r²SCAN+U run on Li4Y3VO8 (C2) finished: mean spins with what they induce (V) = 2 μB
HSE run on CdV2(P2O7)2 (P-1) finished: theoretical band gap = 3.1 eV